Computed values

InN (indium nitride), -0.75% biaxial strain in the (0001) plane
functional: PBE0
computed smallest direct gap: 1.424 eV
measured: unstrained InN (wurtzite, P63mc): band gap 0.69 eV (0 K)

SnO₂ (tin oxide) (space group Fd3̄m)
functional: GW (G₀W₀@PBEsol)
computed smallest direct gap: 3.751 eV
measured: SnO2 (P42/mnm): band gap 3.54 eV